Computed values

the gas-phase reaction Fe(CO)4 → Fe(CO)3 + CO | PBE0-D3(BJ) (remark: a ground state's spin is unsure) | d(Fe-C) to the leaving ligand in the reactant 1.844 Å | Σ(Wiberg-Mayer bond orders) to the leaving ligand 0.74 | relaxed force constant (1/compliance constant) of the scissile bond 212 N/m | Q<sub>Bader</sub>(L), L = leaving ligand, reactant geometry -0.19 e | electronic dissociation energy to frozen fragments 158 kJ mol⁻¹
gas-phase reaction Fe(CO)4(thf) → Fe(CO)3(thf) + CO, thf: tetrahydrofuran | PBE0-D3(BJ) | d(Fe-C) to the leaving ligand in the reactant 1.793 Å | Σ(Wiberg-Mayer bond orders) to the leaving ligand 0.80 | relaxed force constant (1/compliance constant) of the scissile bond 268 N/m | Q<sub>Bader</sub>(L), L = leaving ligand, reactant geometry -0.24 e | electronic dissociation energy to frozen fragments 212 kJ mol⁻¹
gas-phase reaction Fe(CO)5 → Fe(CO)4 + CO | PBE0-D3(BJ) | d(Fe-C) to the leaving ligand in the reactant 1.794 Å | Σ(Wiberg-Mayer bond orders) to the leaving ligand 0.77 | relaxed force constant (1/compliance constant) of the scissile bond 293 N/m | Q<sub>Bader</sub>(L), L = leaving ligand, reactant geometry -0.11 e | electronic dissociation energy to frozen fragments 243 kJ mol⁻¹
gas-phase reaction FeCp2 → FeCp + Cp | PBE0-D3(BJ) | d(Fe-C) to the leaving ligand in the reactant 2.038 Å | Σ(Wiberg-Mayer bond orders) to the leaving ligand 1.65 | Q<sub>Bader</sub>(L), L = leaving ligand, reactant geometry -0.39 e | electronic dissociation energy to frozen fragments 495 kJ mol⁻¹
the gas-phase reaction Fe(CO)4(SMe2) → Fe(CO)3(SMe2) + CO | PBE0-D3(BJ) | d(Fe-C) to the leaving ligand in the reactant 1.780 Å | Σ(Wiberg-Mayer bond orders) to the leaving ligand 0.80 | relaxed force constant (1/compliance constant) of the scissile bond 292 N/m | Q<sub>Bader</sub>(L), L = leaving ligand, reactant geometry -0.24 e | electronic dissociation energy to frozen fragments 231 kJ mol⁻¹